Calculated properties

We ran rev-vdW-DF2 on CHCC/NiAl(100) (Al-terminated) and found that its shortest C–Al bond length between adsorbate and surface is 2.02 Å, its largest C-C bond length inside the adsorbate is 1.37 Å and its C–H bond distance in the adsorbate is 1.09 Å.